First-principles data

r2SCAN predicts that hexagonal Be$_{4}$MoO$_{7}$ (P6$_{3}$mc, No. 186) (temperature: 300) has a r2SCAN-BTE phonon thermal conductivity at 300 K, maximised over all directions of 31.42 W/m·K, a κ$_{L}$ (avg., isotopically pure, 300 K, r2SCAN-BTE) of 30.92 W/m·K, a four-phonon scattering fraction for heat-carrying modes at 300 K from the Boltzmann transport equation with r2SCAN of 2.5 %, a phonon mean free path at which the normalized cumulative κ$_{L}$ reaches 0.5 (BTE with r2SCAN, T = 300 K) of 192.4 nm, a κ$_{ph}$,a (300 K, r2SCAN BTE) of 28.24 W/m·K and a lattice thermal conductivity along the b axis at 300 K (BTE, r2SCAN) of 28.24 W/m·K.
HSE06 predicts that rhombohedral AlC$_{2}$N (R3m, No. 160) has a calculated band-gap energy of 3.1 eV.
r2SCAN gives orthorhombic Mn$_{3}$Fe (Pmmm, No. 47) a highest magnetic moment on any atom of 3.63 Bohr magnetons, a volume magnetization μ$_{0M}$ of 1.22 T and a spin polarization ratio at the Fermi energy (absolute value) of 34 %.
r2SCAN gives orthorhombic Co$_{2}$GaAs (Pmm2, No. 25) a net magnetization of 0.0 Bohr magnetons per atom.
r2SCAN+rVV10 predicts that tetragonal ordered In$_{0.5}$Al$_{0.5}$Sb (I$\bar{4}$2d, No. 122) (remark: without LO-TO splitting) has a highest-frequency Γ mode without LO–TO splitting of 318 cm⁻¹.
HSE06 gives cubic BeIr$_{2}$Se$_{4}$ (Fd$\bar{3}$m, No. 227) a calculated band-gap energy of 1.4 eV.
r2SCAN gives cubic Ta$_{3}$Co$_{20}$B$_{6}$ (Fm$\bar{3}$m, No. 225) a heat of formation of -0.2 eV/atom.
r2SCAN+U gives NaAg3Cu12O8 (R-3m) a B$_{0}$ of 87 GPa.
r2SCAN gives monoclinic NiIr$_{7}$Si$_{8}$ (Pm, No. 6) a volumetric mass density of 12.11 g/cc, an energy relative to competing phases of -1 meV per atom, an atomisation energy per atom of 6.45 eV/atom and a DOS at E$_{F}$ of 0.33 per eV per atom.
PBEsol predicts that a (116)-oriented tetragonal CaAu$_{2}$Ga$_{8}$ surface (I4/mmm, No. 139) has a work function Φ of 4.3 eV.
r2SCAN gives the (110) surface of Na4Ca(CN2)3 (Im-3m) a surface energy σ of 0.7 J/m^2.
r2SCAN predicts that monoclinic ordered HgAs$_{1.5}$P$_{0.5}$ (Pc, No. 7) has a heat of formation of 0.0 eV/atom.
r2SCAN gives rhombohedral TbFe₆Sn₄ (R3̄m) (remark: 4f moments left out; the magnetic order is undecided) a highest magnetic moment on any atom of 2.86 Bohr magnetons, a volume magnetization μ$_{0M}$ of 0.00 T, a spin polarization ratio at the Fermi energy (absolute value) of 0.00 % and a ferromagnetic stabilization energy relative to the lowest competing magnetic order of -1 meV per magnetic atom.
r2SCAN gives CaV2O6 (P-3) a volumetric mass density of 3.68 g/cc, an energy relative to competing phases of 97 meV per atom and an atomisation energy per atom of 5.88 eV/atom.
r2SCAN gives orthorhombic Mo$_{3}$Al$_{2}$Si$_{4}$ (C222, No. 21) a B$_{0}$ of 198 GPa.
r2SCAN predicts that cubic Cs$_{3}$KSn (I$\bar{4}$3m, No. 217) has a V/N of 84 A^3/atom.
Boltzmann equation in r2SCAN gives monoclinic BaSr$_{5}$O$_{6}$ (C2/m, No. 12) a κ$_{ph}$ anisotropy (most conductive over least conductive direction) at T = 300 K in r2SCAN of 1.1, a κ$_{lat}$ along the lowest-conductivity axis (T = 300 K, r²SCAN) of 4.74 W/m·K, a r2SCAN average phonon linewidth-to-frequency ratio at 300 K of 3.7 % and a mean κ$_{lat}$ at T = 300 K obtained by solving the phonon Boltzmann equation with r2SCAN force constants of 4.83 W/m·K.
r2SCAN predicts that tetragonal Al$_{5}$SiAs$_{4}$ (I$\bar{4}$, No. 82) has a smallest eigenvalue of the plasma frequency tensor of 2.69 eV, an intermediate-to-maximum principal plasma frequency ratio of 0.97, a solar absorptance of a flat surface of 71 %, a light transmittance τ$_{v}$ of a layer of thickness 200 nm under daylight illumination of 35 %, a −ε$_{1}$/ε$_{2}$ at 555 nm of 0.00 and a reflectance (555 nm) of 22 %.
r2SCAN gives tetragonal Ga$_{4}$BiSb$_{3}$ (I$\bar{4}$2m, No. 121) a net magnetization of 0.0 Bohr magnetons per atom.
Measurements on Si (Fd-3m) find a band gap of 1.11 eV (300 K). r2SCAN gives orthorhombic elemental silicon (Imma, No. 74) a calculated band-gap energy of 1.1 eV.
r2SCAN predicts that In3HfO6 (R-3) has a volumetric mass density of 7.56 g/cc, an energy relative to competing phases of 179 meV per atom, an atomisation energy per atom of 5.26 eV/atom and a DOS at E$_{F}$ of 0.13 per eV per atom.
r2SCAN predicts that the (10-10) surface of LaB3O6 (P63) has a surface energy σ of 0.4 J/m^2.
r2SCAN predicts that tetragonal Be$_{3}$CoSe$_{4}$ (I$\bar{4}$2m, No. 121) has a V/N of 18 A^3/atom.
phonons alone in PBEsol, at 300 K gives rock-salt dysprosium monoantimonide an electron mean free path λ (300 K) of 28.0 nm.